Calculated properties

With HSE06, we obtain for Ti_Sc in ScY₄As₅ (No. 87) (1 in 4) a substitutional energy of 1.74 eV.
With HSE06, we obtain for As substituting for Te (site 3 of 4) in MgCd4SeTe4 (Cm) (1 in 12) (remark: doubtful: it includes the strain energy of another functional's geometry) a substitutional energy of 2.31 eV.
With HSE06, we obtain for Cl_O (4-fold site) in orthorhombic TiLaO₃ (No. 62) (1 in 24) (remark: doubtful: it includes the strain energy of another functional's geometry) a substitutional energy of 5.35 eV.
Calculations on Na substituting for Hf in 1T-HfTe2 (P-3m1) (1 in 9) with PET-OMat-S (machine-learned potential) (remark: doubtful: it includes the strain energy of another functional's geometry) yield a substitutional energy of 2.24 eV.
With HSE06, we obtain for S_O in In₂Y₆CO (No. 225) (1 in 4) a substitutional energy of 2.66 eV.
Calculations on As substituting for O (next to 2 Ge and 1 Sn) in SnGeO4 (Cmmm) (1 in 16) with HSE06 (remark: doubtful: it includes the strain energy of another functional's geometry) yield a substitutional energy of 6.78 eV.
Calculations on Cu substituting for Hf (13-fold site) in Hf3Te2 (I4/mmm) (1 in 15) with LDA (remark: doubtful: it includes the strain energy of another functional's geometry) yield a substitutional energy of 1.69 eV.
Calculations on Bi substituting for Si (next to 6 Pt and 3 Zr) in Zr3Pt4Si4 (C2/m) (1 in 12) with AM05 (remark: doubtful: it includes the strain energy of another functional's geometry) yield a substitutional energy of 3.51 eV.
With HSE06, we obtain for La substituting for Eu in Eu2MgSi2O7 (P-421m) (1 in 8) a substitutional energy of 1.24 eV.
Calculations on F_O (next to 3 Co and 1 Cu) in CrCoCu₂O₄ (No. 12) (1 in 16) with r²SCAN (remark: doubtful) yield a substitutional energy of 1.69 eV.
Calculations on Cl substituting for O (site 2 of 4) in alpha-Cu3V2O8 (P-1) (1 in 16) with PBEsol yield a substitutional energy of 1.52 eV.
With optB86b-vdW, we obtain for Pb_Ag (6-fold site) in Ag₂S (No. 63) (1 in 16) (remark: doubtful: it includes the strain energy of another functional's geometry) a substitutional energy of 0.35 eV.